Crystal & Case & Method & Remark & Frozen-atom removal energy (to take neutral F far away with every atom frozen) [eV] \\
\hline
fluorine-modified silicon (100) (starting surface: clean, p(2×2) asymmetric dimers, amount added: 5.1 atoms/nm²) & recoil ejection of F from the surface, kick along the outward normal to the F atom, which has 1 F-Si bond to the surface and is outermost, 1.18 nm² cell at 0 K & PBEsol on r2SCAN geometries & the same calculation in r2SCAN missed its lab check on differences between elements' cohesive energies & 6.08 \\